Crystal  Space group  Case  Theory  Remark  Result
triclinic NbSeO₅  P1  -  r2SCAN+rVV10 and r2SCAN  -  frequency of the most intense Raman mode 85 cm⁻¹; percentage contribution of the strongest mode to the total integrated Raman intensity 15; scattering efficiency of the strongest Raman line 470 ×10⁻⁹ per cm per sr; total Raman scattering efficiency S 3100 ×10⁻⁹ per cm per sr; mean optical dielectric constant 4.18
3R-MoSeS  R3m  -  r²SCAN  -  fixed-lattice el-ph contribution to dE_g/dT at room temperature -0.18 meV/K; band gap ZPR at fixed lattice parameters -36 meV; constant-volume vibrational band-gap renormalisation at room temperature -70 meV
triclinic Fe₂InSnO₆  P1  at 300 kelvin  r2SCAN+U  -  intragranular κ_lat along the a axis (grain size 100 nm) 4.8 W/m·K; intragrain lattice thermal conductivity along b for a grain size of 100 nm 5.0 W/m·K; intragrain lattice thermal conductivity along c for a grain size of 100 nm 4.8 W/m·K
monoclinic Sr₂TiIrO₆  C2/m  -  r²SCAN  -  calculated Eg^SOC 0.00 eV
monoclinic TeSe₄  Cc  positive charge carriers (holes)  r2SCAN with spin–orbit coupling  The undoped crystal's own electrons and holes change the coefficient by 10 μV/K or more up to 10¹⁸ per cm³ at 600 K and up to 10¹⁹ at 900 K, and the second set's often at heavier doping and lower temperature too. Those values hang on the gap, and on giving electrons and holes the same relaxation time. r2SCAN usually makes a gap too narrow. HSE06 gives these bands a gap of 1.09 eV  S (900 K, doping 1e+18 cm⁻³) 216 μV K⁻¹; S (900 K, doping 1e+19 cm⁻³) 389 μV K⁻¹; S (900 K, doping 1e+20 cm⁻³) 271 μV K⁻¹; S (900 K, doping 1e+21 cm⁻³) 83 μV K⁻¹
PbFCl-type NdSeF  -  at 600 kelvin  r²SCAN  -  cubic anharmonic force as a percentage of the harmonic force at classical thermal displacements 22; 100 × τ_4ph⁻¹/τ_total⁻¹ for heat-carrying modes 12; percentage of lattice thermal conductivity from wave-like tunnelling 8
Sc6ReO12  R-3  -  r²SCAN  -  298 K rms displacement ⟨u_c²⟩^(1/2) of scandium atoms 0.068 Å; rms displacement of Sc perpendicular to c at 298 K 0.073 Å; 298 K rms displacement ⟨u_c²⟩^(1/2) of rhenium atoms 0.054 Å; rms displacement of Re perpendicular to c at 298 K 0.053 Å; 298 K rms displacement ⟨u_c²⟩^(1/2) of oxygen atoms 0.074 Å; rms displacement of O perpendicular to c at 298 K 0.084 Å
TlEuMo2O8  P4/nnc  -  r²SCAN  -  upper limit of the phonon spectrum 925 cm⁻¹; phonon band center 341 cm⁻¹; θD (from mean phonon frequency) 655 K; largest phonon band gap 375 cm⁻¹; energy of zero-point lattice vibrations 63.5 meV atom⁻¹; heat capacity per unit mass at constant volume and 298 K 0.342 J g⁻¹ K⁻¹
monoclinic C₁₀H₂₄BrN₂NaO₅  C2  -  r2SCAN and r2SCAN+rVV10  -  εs 4.0
Rb2NiCl6  Fm-3m  at 300 K  r2SCAN+U+rVV10  -  median free path ℓ of the phonons that carry heat 12 nm; median heat-carrier speed 1.8 km s⁻¹; median relaxation time of heat-carrying phonons 7.0 ps
TmAgS2  I41md  -  r²SCAN  -  mean optical dielectric constant 6.85
tetragonal CuZn₂GaTe₄  I4̄2m  -  r2SCAN and r2SCAN+rVV10  -  highest polar longitudinal optical phonon frequency 216 cm⁻¹
cubic MnCu₃  Pm3̄m  -  r²SCAN  -  average vibrational frequency of the manganese atoms 196 cm⁻¹; average vibrational frequency of the copper atoms 155 cm⁻¹
monoclinic La₂O₂(O₂)  C2/m  -  r²SCAN  -  shortest O–O distance 1.48 Å; La–O nearest-neighbor distance 2.41 Å
triclinic La₄NiCo₃O₁₂  P1̄  at 600 kelvin  r2SCAN+U  -  frequency at 50% cumulative lattice thermal conductivity for 100 nm grains 72 cm⁻¹; frequency at 90% cumulative lattice thermal conductivity for 100 nm grains 329 cm⁻¹
CaHfGeO5  C2/c  electrons  r2SCAN with spin–orbit coupling  -  S (600 K, doping 1e+18 cm⁻³) -483 μV K⁻¹; S (600 K, doping 1e+19 cm⁻³) -288 μV K⁻¹; S (600 K, doping 1e+20 cm⁻³) -117 μV K⁻¹
ZnPdGaO4  C2/m  -  r²SCAN  -  phonon band center 343 cm⁻¹; θD (from mean phonon frequency) 658 K; largest phonon band gap 7 cm⁻¹; energy of zero-point lattice vibrations 63.8 meV atom⁻¹; heat capacity per unit mass at constant volume and 298 K 0.446 J g⁻¹ K⁻¹
rhombohedral CdS  R3m  positive charge carriers (holes)  HSE06 with spin–orbit coupling  -  maximum S²σ/τ at room temperature 8.8 ×10¹⁰ W/(m K² s); maximum S²σ/τ at 600 K 26 ×10¹⁰ W/(m K² s); maximum S²σ/τ at 900 K 47 ×10¹⁰ W/(m K² s)
orthorhombic FeOCl  Pmmn  -  r2SCAN+U+rVV10  without LO-TO splitting  highest phonon wavenumber at q = 0 (without LO–TO splitting) 660 cm⁻¹
Cu3PS4  I-42m  -  r²SCAN  -  vibrational free energy F_vib at T = 50 K 42 meV atom⁻¹; vibrational free energy F_vib at T = 100 K 39 meV atom⁻¹; vibrational free energy F_vib at T = 200 K 23 meV atom⁻¹; vibrational free energy F_vib at T = 298 K -2 meV atom⁻¹; vibrational free energy F_vib at T = 600 K -121 meV atom⁻¹; vibrational free energy F_vib at T = 1000 K -336 meV atom⁻¹
SrSb2O4  C2/m  at 300 K  r2SCAN+rVV10  -  median group speed of heat-carrying modes in the direction of best heat conduction 2.4 km s⁻¹; median phonon scattering time for heat-carrying modes in the direction of best heat conduction 7.0 ps
trigonal BaBiAsO₆  P312  at 600 kelvin  r²SCAN  -  lattice contribution to the thermal conductivity parallel to a 2.7 W/m·K; lattice thermal conductivity along [010] 2.7 W/m·K; lattice thermal conductivity along [001] 1.7 W/m·K
trigonal BiB₂O₄F  P3₂  -  r²SCAN  signs depend on the cell's orientation  electro-optic coefficient r33 2.20 pm/V; electro-optic coefficient r22 2.06 pm/V; electro-optic coefficient r51 1.80 pm/V; electro-optic coefficient r13 1.77 pm/V; electro-optic coefficient r41 -0.11 pm/V; electro-optic coefficient r11 -0.04 pm/V
orthorhombic AgFe(SeO₃)₂  Pna2₁  -  HSE06  -  electronic dielectric constant 3.97; refractive index n 1.99; refractive index anisotropy (Δn) 0.111; optical reflectivity at photon energies below Eg 0.110; αe 16.8 Å³ per formula unit
monoclinic Cu(OH)F  P2₁/c  -  r2SCAN+rVV10  -  O–H nearest-neighbor distance 0.99 Å; H–F nearest-neighbor distance 1.57 Å; Cu–F nearest-neighbor distance 1.93 Å
trigonal CaMnTeO₆  P312  at 300 kelvin  r2SCAN+U  -  frequency at 50% cumulative lattice thermal conductivity for 100 nm grains 106 cm⁻¹; frequency at 90% cumulative lattice thermal conductivity for 100 nm grains 254 cm⁻¹
SrAlGeF  P4/nmm  at 600 K  r²SCAN  -  phonon frequency below which 50% of the heat is carried 71 cm⁻¹; phonon frequency below which 90% of the heat is carried 251 cm⁻¹
monoclinic InRhF₆  C2/m  -  r2SCAN+rVV10  -  heat capacity per unit mass at constant volume and 298 K 0.492 J g⁻¹ K⁻¹
CrZrTaO6  P42nm  -  r2SCAN+U and HSE06  signs depend on the cell's orientation  piezoelectric polarisation per unit strain, e15 -0.33 C/m2; piezoelectric polarisation per unit strain, e31 -0.41 C/m2; piezoelectric polarisation per unit strain, e33 -0.22 C/m2
monoclinic La₂AlCrO₆  C2/m  -  r2SCAN+U and HSE06  -  wavenumber of the most intense infrared band 397 cm⁻¹; integrated molar absorption coefficient of the strongest IR band 1256 km/mol; sum of infrared (IR) band intensities 9648 km/mol; highest polar longitudinal optical phonon frequency 736 cm⁻¹
tetragonal BaIr₂P₂  I4/mmm  -  r²SCAN  -  single-axis rms displacement u_rms (Ba, 298 K) 0.101 Å; single-axis rms displacement u_rms (Ir, 298 K) 0.072 Å; single-axis rms displacement u_rms (P, 298 K) 0.077 Å
SrNi3Pd4O12  Im-3  -  r2SCAN+U  has imaginary modes; without LO-TO splitting  highest phonon wavenumber at q = 0 (without LO–TO splitting) 616 cm⁻¹